First-principles data

ScB3N4 (Pmm2) by rev-vdW-DF2 => D_calc 2.923 g/cm³, mean distance to the closest neighbouring atom 1.507 Å, length of lattice vector a 2.628 Å, lattice parameter b 5.183 Å, cell length c 5.564 Å, mean distance d_avg of the 3 nearest atoms from the Sc site 1.963 Å
intermetallic Mo2Co (I4/mcm) by SevenNet-0 (machine-learned potential) => elastic stiffness coefficient c44 34.96 GPa, Voigt-Reuss-Hill Poisson ratio ν_VRH 0.424, speed of sound (longitudinal, polycrystalline) 5.347 km s⁻¹, polycrystalline transverse sound velocity 1.947 km s⁻¹, Θ_D (elastic) 271.8 K
TiSi (titanium monosilicide) (Cmmm) by r2SCAN meta-GGA => DOS near E_F (about ±0.2 eV) 0.519 states/eV per atom, mean magnitude of the group velocity on the Fermi surface 4.670 10⁵ m/s
mercury niobium oxide Hg2Nb2O7 (Fd-3m), (001) plane strained biaxially by +1% by DFT (PBE) => volume 13 Å³/atom
Sn2CGe (P-4m2) by PBE+D3(BJ) => softest optical mode frequency at q = 0 (negative if unstable) 71.32 cm-1
Cs2GeCl6 (Fm-3m), -2.25% biaxial strain in the (001) plane by DFT (PBEsol) => D_calc 3.530 g/cm³, mean distance to the closest neighbouring atom 2.583 Å, minimum first-shell distance around Cs 3.539 Å, d_max from Cs to its first coordination shell 3.612 Å, out-of-plane strain normal to (001) 2.108 % [experimental value: unstrained Cs2GeCl6 ((NH4)2PtCl6 type, Fm-3m): density 3.45 g/cm³ (single crystal)]
Ga2Al2N3Sb (Pm) by DFT-LDA => DOS near E_F (about ±0.2 eV) 0.104 states/eV per atom
cadmium scandium telluride CdSc2Te4 (I-4), -3% uniaxial deformation along [001] by DFT (PBE) => m_h* (harmonic average over directions) 1.997 m0, E_strained − E_unstrained 1.220 meV/atom, uniaxial tensile stress (negative in compression) -0.304 GPa
yttrium carbide YC6 (Pm-3m) by WC => DOS near E_F (about ±0.2 eV) 0.228 states/eV per atom
tantalum rhenium sulfide TaReS4, nanosheet by DFT (PBE) => theoretical band gap 1.4 eV
lutetium scandium aluminum oxide Lu2ScAlO6 (P-6m2) by DFT (PBEsol) => bulk elastic modulus 179 GPa
intermetallic CoAgCu (Imm2), at p = 3 GPa by DFT (PBEsol) => volume 13 Å³/atom
IrAuRuAl (Pmmm), at 9 GPa by DFT-LDA => DOS near E_F (about ±0.2 eV) 0.762 states/eV per atom, mean magnitude of the group velocity on the Fermi surface 4.167 10⁵ m/s
Ta3NbN4O4 (Cm), (100) plane strained biaxially by -2% by DFT (PBE) => volume 13 Å³/atom
B11 ZrAg, (100) plane strained biaxially by -1.5% by r2SCAN meta-GGA => softest optical mode frequency at q = 0 (negative if unstable) 124.8 cm-1
GeSi2O6 (C2), -3% uniaxial strain along [100] by DFT (PBE) => E_strained − E_unstrained 2.698 meV/atom, uniaxial tensile stress (negative in compression) -1.933 GPa